Computed values

* the gas-phase dissociative ionization e⁻ + SiPhCl3 → SiPhCl2 + Cl⁺ + 2 e⁻: ωB97M-V//ωB97X-D3(BJ) (remark: not checked against measurements) thermodynamic energy threshold E_thr at 0 K 17.81 eV
* the gas-phase ion-pair formation e⁻ + NiF3 → NiF2⁺ + F⁻ + e⁻: PBE0-D3(BJ)//ωB97X-D3(BJ) (remark: not checked against measurements) thermodynamic energy threshold E_thr at 0 K 10.69 eV
* the gas-phase dissociative electron attachment e⁻ + WOF4(NHMe2) → WOF4⁻ + HNMe2: r2SCAN-D4//ωB97X-D3(BJ) (remark: not checked against measurements) thermodynamic energy threshold E_thr at 0 K -0.85 eV
* reaction B(NCO)3(g) + e⁻ → B(NCO)2⁺(g) + NCO(g) + 2e⁻: r2SCAN-D4//ωB97X-D3(BJ) (remark: not checked against measurements) thermodynamic energy threshold E_thr at 0 K 12.17 eV
* gas-phase dissociative ionization e⁻ + Re(OMe) → Re + OCH3⁺ (rearranged) + 2 e⁻: CCSD(T)//ωB97X-D3(BJ) (remark: not checked against measurements) thermodynamic energy threshold E_thr at 0 K 9.86 eV
* the gas-phase ion-pair formation e⁻ + Te(iPr)Cl → TeCl⁻ + iPr⁺ + e⁻: B2GP-PLYP-D3(BJ)//ωB97X-D3(BJ) (remark: not checked against measurements) thermodynamic energy threshold E_thr at 0 K 7.17 eV
* dissociative electron ionisation of an isolated WO molecule (products: W, O⁺, 2 e⁻): CCSD(T)//ωB97X-D3(BJ) (remark: not checked against measurements; some of this molecule's thresholds have a large triples correction; includes a large, rough spin-orbit shift; a ground state's spin is unsure) thermodynamic energy threshold E_thr at 0 K 20.91 eV
* the gas-phase dissociative electron attachment e⁻ + SiHCl3 → SiHCl2 + Cl⁻: B2GP-PLYP-D3(BJ)//ωB97X-D3(BJ) (remark: not checked against measurements) thermodynamic energy threshold E_thr at 0 K 1.14 eV
* gas-phase ion-pair formation e⁻ + AlEtCl2 → AlEtCl⁺ + Cl⁻ + e⁻: r2SCAN-D4//ωB97X-D3(BJ) (remark: not checked against measurements) thermodynamic energy threshold E_thr at 0 K 8.41 eV
* gas-phase H2O⁺ formation via e⁻ + GaH2(OH2) → GaH2 + H2O⁺ + 2e⁻: B2GP-PLYP-D3(BJ)//ωB97X-D3(BJ) (remark: not checked against measurements) thermodynamic energy threshold E_thr at 0 K 12.85 eV
* gas-phase dissociative electron attachment e⁻ + GaH2Et → GaHEt + H⁻: B2GP-PLYP-D3(BJ)//ωB97X-D3(BJ) (remark: not checked against measurements) thermodynamic energy threshold E_thr at 0 K 2.83 eV
* dipolar dissociation (DD) channel e⁻ + HfOI → I⁻ + [HfO]⁺ + e⁻ (gas phase): r2SCAN-D4//ωB97X-D3(BJ) (remark: not checked against measurements) thermodynamic energy threshold E_thr at 0 K 7.87 eV
* the gas-phase dissociative ionization e⁻ + RuCl3 → RuCl2⁺ + Cl + 2 e⁻: CCSD(T)//ωB97X-D3(BJ) (remark: not checked against measurements) thermodynamic energy threshold E_thr at 0 K 12.11 eV
* loss of O⁻ from ZrOBr2 on gas-phase electron attachment to leave neutral ZrBr2: r2SCAN-D4//ωB97X-D3(BJ) (remark: not checked against measurements) thermodynamic energy threshold E_thr at 0 K 6.09 eV
* dissociative electron ionisation of an isolated WSCl3 molecule giving neutral WSCl2, Cl⁺ and 2 outgoing electrons: B2GP-PLYP-D3(BJ)//ωB97X-D3(BJ) (remark: not checked against measurements; a ground state's spin is unsure) thermodynamic energy threshold E_thr at 0 K 16.88 eV
* gas-phase dissociative ionization e⁻ + GaMe2(OiPr) → GaMe(OiPr)⁺ + CH3 + 2 e⁻: r2SCAN-D4//ωB97X-D3(BJ) (remark: not checked against measurements) thermodynamic energy threshold E_thr at 0 K 9.33 eV
* gas-phase ion-pair formation e⁻ + AlMe2Br → AlMe2⁺ + Br⁻ + e⁻: ωB97M-V//ωB97X-D3(BJ) (remark: not checked against measurements) thermodynamic energy threshold E_thr at 0 K 7.36 eV
* gas-phase dissociative ionization e⁻ + GeEt2 → GeEt + C2H5⁺ + 2 e⁻: ωB97M-V//ωB97X-D3(BJ) (remark: not checked against measurements) thermodynamic energy threshold E_thr at 0 K 10.53 eV
* electron-attachment-induced fragmentation of vapor-phase TaHF3 into TaHF2⁻ and neutral F: B2GP-PLYP-D3(BJ)//ωB97X-D3(BJ) (remark: not checked against measurements) thermodynamic energy threshold E_thr at 0 K 5.17 eV
* gas-phase dissociative attachment (e + FeO(OH) → OH + FeO⁻): r2SCAN-D4//ωB97X-D3(BJ) (remark: not checked against measurements; a ground state's spin is unsure) thermodynamic energy threshold E_thr at 0 K 2.41 eV
* reaction GaH3(NH3)(g) + e⁻ → GaH2(NH3)⁺(g) + H(g) + 2e⁻: r2SCAN-D4//ωB97X-D3(BJ) (remark: not checked against measurements) thermodynamic energy threshold E_thr at 0 K 9.15 eV
* the gas-phase ion-pair formation e⁻ + SiH(NSi2H6) → SiH⁻ + NSi2H6⁺ (rearranged) + e⁻: ωB97M-V//ωB97X-D3(BJ) (remark: not checked against measurements) thermodynamic energy threshold E_thr at 0 K 9.29 eV
* the gas-phase dissociative ionization e⁻ + AlBr3(NCMe) → AlBr2(NCMe) + Br⁺ + 2 e⁻, NCMe: acetonitrile: ωB97M-V//ωB97X-D3(BJ) (remark: not checked against measurements) thermodynamic energy threshold E_thr at 0 K 16.27 eV
* gas-phase dissociative electron attachment e⁻ + SiEtCl3 → SiEtCl2⁻ + Cl: PBE0-D3(BJ)//ωB97X-D3(BJ) (remark: not checked against measurements) thermodynamic energy threshold E_thr at 0 K 2.64 eV